{"compound": "Ge1 Hf1 Pt1", "space_group": "Pnma, No. 62", "system": "+1% (010) biaxial strain", "method": "MACE-MPA-0 (machine-learned potential)", "strain energy [meV/atom]": 2.744, "average in-plane stress (tensile positive) [GPa]": 2.505}
{"compound": "O8 Sb1 Ti3 Zn2", "space_group": "R-3m, No. 166", "system": "+2% biaxial (10-10) strain at constant perpendicular cell length", "method": "HSE06", "remark": "doubtful: the cells may differ in a second way, such as a distortion that only some of them made, so their differences needn't come from the stated change", "strain energy [meV/atom]": 5.651, "average in-plane stress (tensile positive) [GPa]": 5.519}
{"compound": "Hg5STe4", "space_group": "Imm2", "system": "+1% biaxial strain in the (010) plane", "method": "Stillinger-Weber (force field)", "strain energy [meV/atom]": 1.189, "average in-plane stress (tensile positive) [GPa]": 0.605}
{"compound": "Al5 Cu6 Ta1", "space_group": "Cmmm, No. 65", "system": "+2.4% (001) biaxial strain", "method": "PET-OMAD-S (machine-learned potential)", "strain energy [meV/atom]": 5.192, "average in-plane stress (tensile positive) [GPa]": 2.644}
{"compound": "Al1 Ge1 O5 Y1", "space_group": "Pbam, No. 55", "system": "+3% (010) biaxial strain", "method": "PET-OMat-S (machine-learned potential)", "strain energy [meV/atom]": 17.59, "average in-plane stress (tensile positive) [GPa]": 8.077}
{"compound": "C11b niobium disilicide", "system": "[100]–[001] shear strain: +6.75%", "method": "CHGNet 0.3.0 (machine-learned potential)", "strain energy [meV/atom]": -3.532, "tangential stress [GPa]": 0.844}
{"compound": "Ir3Co4", "space_group": "R3m", "system": "-1% uniaxial strain along [1-100]", "method": "PET-OMat-S (machine-learned potential)", "strain energy [meV/atom]": 1.478, "uniaxial stress σ (positive in tension) [GPa]": -3.806}
{"compound": "CuNbO3", "space_group": "P21/c", "system": "+2% biaxial strain in the (001) plane", "method": "LDA", "strain energy [meV/atom]": 7.702, "average in-plane stress (tensile positive) [GPa]": 5.990}
{"compound": "Mg2SnSiAs4", "space_group": "I-4", "system": "+2% biaxial strain in the (100) plane, other dimensions held", "method": "PET-MAD-S 1.6 (machine-learned potential)", "strain energy [meV/atom]": 7.592, "average in-plane stress (tensile positive) [GPa]": 2.275}
{"compound": "N5 Sc4 Y1", "space_group": "R-3m, No. 166", "system": "-2% [1-100] uniaxial strain", "method": "r²SCAN", "strain energy [meV/atom]": 6.093, "uniaxial stress σ (positive in tension) [GPa]": -7.753}
{"compound": "C4 Hf1 Ta1 V2", "space_group": "C2/m, No. 12", "system": "+1.5% [100] uniaxial strain", "method": "PBEsol", "strain energy [meV/atom]": 3.231, "uniaxial stress σ (positive in tension) [GPa]": 7.068}
{"compound": "CaPb2Te3", "space_group": "Immm", "system": "-1% uniaxial strain along [010]", "method": "PET-OMat-S (machine-learned potential)", "strain energy [meV/atom]": 1.040, "uniaxial stress σ (positive in tension) [GPa]": -0.987}
{"compound": "Co3 Ga1", "space_group": "Pm-3m, No. 221", "system": "+1% (001) biaxial strain", "method": "SevenNet-l3i5 (machine-learned potential)", "strain energy [meV/atom]": 0.578, "average in-plane stress (tensile positive) [GPa]": 0.765}
{"compound": "hafnium triselenide", "space_group": "P2_1/m, No. 11", "system": "+2% [100] uniaxial strain, lateral dimensions fixed", "method": "r2SCAN+D3(BJ)", "strain energy [meV/atom]": 2.650, "uniaxial stress σ (positive in tension) [GPa]": 1.824}
{"compound": "BaCuZn2", "space_group": "Cmcm", "system": "+2% biaxial strain in the (100) plane", "method": "r²SCAN", "strain energy [meV/atom]": 4.317, "average in-plane stress (tensile positive) [GPa]": 1.492}
{"compound": "Ba3Mg2Cu2Bi4", "space_group": "P-3m1", "system": "+1% biaxial strain in the (0001) plane", "method": "PBEsol", "strain energy [meV/atom]": 1.583, "average in-plane stress (tensile positive) [GPa]": 0.871}